compound & space group & system & functional & remark & result \\
\hline
Zr4Si2CN & P-3m1 & - & r2SCAN+SOC & - & ΔH$_f$ -1.06 eV atom⁻¹ \\
W$_3$P$_2$N & R32 & - & PET-OMAD-S (machine-learned potential) & - & Hill shear modulus 104.6 GPa; Young's modulus E in the Hill approximation 278.2 GPa; ω$_{max}$(Γ) of the simulation cell 437.7 cm⁻¹; WN–WP mixing energy (P$\bar{6}$m2 endmembers as reference) 175.4 meV per atom; ν$_{VRH}$ 0.330; longitudinal wave speed c$_L$ in a polycrystal 5.535 km s⁻¹ \\
Cd2SnHgS2Te2 & Cm & - & LDA & - & volume 29.5 Å³ per atom \\
Ti$_2$SnPtS$_8$ & P3m1 & - & r2SCAN+rVV10 & without LO-TO splitting & top zone-centre optical mode 387 cm⁻¹ \\
Au$_2$N$_2$C$_2$SO & Pm & ε$_{biax}$ = +3% in the (001) plane, all other strains zero & HSE06+D3 & - & computed E$_g$^dir 3.382 eV \\
AgAu$_2$Al & P6$_3$/mmc & - & HSE06 & - & computed electronic band gap 0.00 eV \\
VCo & Pm$\bar{3}$m & fixed VRu cell & r²SCAN & - & density of states within about 0.2 eV of the Fermi energy 0.501 states/eV per atom; Fermi velocity averaged over the Fermi surface 2.711 10⁵ m/s; spin polarisation of the electronic states near the Fermi level 73.08 %; maximum site-projected spin moment 1.677 Bohr magnetons \\
RbKCa$_2$As$_2$ & P4mm & - & GW (G0W0@HSE06) & - & computed E$_g$^dir 2.655 eV \\
LuB$_2$C$_2$ & I4/mcm & - & r²SCAN & - & electrical resistivity at 300 K 16.8 μΩ·cm \\
Fe$_2$Ta$_2$Te$_5$Se & Pm & - & r²SCAN & doubtful: it includes the strain energy of another functional's geometry & ΔH$_f$ -0.35 eV atom⁻¹ \\
MgGdCu2 & Fm-3m & - & PBEsol & - & θ$_D$ from the mean sound velocity 223.7 K \\
Mg3Zn3GeO8 & C2/m & - & PBEsol & - & lowest optical-branch frequency at the BZ center (negative for an imaginary mode) 89.78 cm⁻¹; relative permittivity ε$_r$ (electronic contribution, averaged over directions) 3.942; orientationally averaged refractive index in the long-wavelength limit 1.986 \\
Li6SbO5I & F-43m & - & SevenNet-l3i5 (machine-learned potential) & - & lowest optical-branch frequency at the BZ center (negative for an imaginary mode) 84.87 cm⁻¹ \\
HfMoNi6 & P-6m2 & - & r²SCAN & - & density of states within about 0.2 eV of the Fermi energy 0.684 states/eV per atom \\
Au$_2$In$_3$Sn & P$\bar{4}$m2 & - & PET-OMat-S (machine-learned potential) & - & volume 25.1 Å³ per atom \\
Lu$_3$InO$_4$F$_4$ & P1 & - & r²SCAN & - & ω$_{max}$(Γ) of the simulation cell 633.9 cm⁻¹; InOF–LuOF mixing energy (P21/c endmembers as reference) 12.72 meV per atom \\